formula & space group & theory & result \\
\hline
Ra2Cu2ThSe5 & C2/m & r²SCAN+rVV10 & shortest Cu–Se bond length 2.44 angstrom; shortest Th–Se bond length 2.88 angstrom; shortest Ra–Se bond length 3.25 angstrom \\
NiGdSi$_{2}$ & Cmcm, orthorhombic & r2SCAN & shortest Ni–Si bond length 2.26 angstrom; shortest Gd–Si bond length 3.03 angstrom \\
W$_{6}$VTa & Cmmm, orthorhombic & r2SCAN & shortest V–W bond length 2.72 angstrom; W–W nearest-neighbor distance 2.72 angstrom; shortest Ta–W bond length 2.74 angstrom \\
BiFeMg$_{14}$ & P$\bar{6}$m2, hexagonal & r2SCAN & shortest Mg–Fe bond length 3.04 angstrom; Mg–Mg nearest-neighbor distance 3.06 angstrom; shortest Mg–Bi bond length 3.16 angstrom \\
In2SbTe & P4/mmm & r²SCAN+rVV10 & shortest In–Sb bond length 3.05 angstrom; shortest In–Te bond length 3.05 angstrom \\
UBa$_{2}$F$_{8}$ & I4/mmm, tetragonal & r²SCAN+U & shortest U–F bond length 2.30 angstrom; shortest Ba–F bond length 2.68 angstrom \\
monoclinic Ba2Au6ZnSn & #12 & r2SCAN & shortest Au–Zn bond length 2.57 angstrom; shortest Au–Sn bond length 2.73 angstrom; shortest Ba–Au bond length 3.49 angstrom \\
CuLi$_{6}$Cl$_{8}$ & I4/mmm, tetragonal & r2SCAN & shortest Cu–Cl bond length 2.29 angstrom; shortest Li–Cl bond length 2.50 angstrom \\